Calculated properties

NaCaLuH6 [P-6], -0.8% biaxial strain in the (11-20) plane / MN15 / computed lowest direct bandgap 6.549 eV
NbZrN2 [C2/m] / PET-OMat-S (machine-learned potential) (remark: without LO-TO splitting) / top zone-centre optical mode 525 cm-1
MnMoPtNi [Pmmm], with the lattice vectors of VMoPtNi / GGA-PBEsol (remark: doubtful) / total magnetic moment per atom 0.27 μB per atom
Cu3In2 [C2/m] / BEEF-vdW (remark: doubtful: it includes the strain energy of another functional's geometry) / energy relative to the P-3m1 phase 32.11 meV/atom
BaSrAu2Si2 [P-6m2] / OFR2 / mean density of states in a window of roughly ±0.4 eV centred on EF 0.585 states/eV per atom
NiPdSi [P4/nmm] / GGA-PBEsol / C33 364.7 GPa / C44 82.51 GPa / Poisson's ratio (Voigt–Reuss–Hill average) 0.339 / polycrystalline P-wave velocity 5.989 km s⁻¹ / polycrystalline transverse sound velocity 2.957 km s⁻¹ / θD^el 426.8 K
TiFe2Al [Fm-3m] / PBEsol+DMFT / computed VBM–CBM gap 0.00 eV
Y2TaNbO8 [P2], on the lattice of In2TaNbO8 / HSE06 / optical absorption threshold at 10 per micron 5.827 eV / reflectance (589 nm) 12.43 % / n at 589 nm 2.089 / extinction coefficient k at 589 nm 0.000 / n at 193 nm 2.886 / extinction coefficient k at 193 nm 0.573
CaGa4O7 [C2/c], +1.5% uniaxial strain along [010], other dimensions held / EV93 / computed lowest direct bandgap 3.080 eV
Au4CoSn2S7 [C2] / r²SCAN (remark: not the ground state) / conduction-band effective mass 1.78 m0
ZrTe [P-6m2], -1.5% uniaxial strain along [1-100] / v2-sregTM / mean density of states in a window of roughly ±0.2 eV centred on EF 0.152 states/eV per atom / average band velocity magnitude at EF 2.765 10⁵ m/s
Cs2TlAs [Amm2] / rSCAN (remark: doubtful: it includes the strain energy of another functional's geometry) / formation energy per atom -0.39 eV atom⁻¹
ZnCd4S4Se [P1], -1% uniaxial strain parallel to [010] / HSE06 / average volume per atom 24.9 Å³ per atom
LiF2H [R-3m] / GGA-PBEsol / length of lattice vector a 2.975 angstrom / unit-cell parameter c 13.15 angstrom / volumetric mass density 2.269 g/cm³ / average nearest-neighbor distance 1.361 angstrom [observed: a = 3.003, c = 13.186 Å (CsCl2I type), density = 2.22 g/cm³]
Cu2In2SnSb [R3m] / HSE06 / lowest optical-branch frequency at the BZ center (negative for an imaginary mode) 59.73 cm-1
Ti3Ag3Co2 [R-3m], with the lattice vectors of Ti3Ag3Pt2 / GGA-PBEsol / total magnetic moment per atom 0.06 μB per atom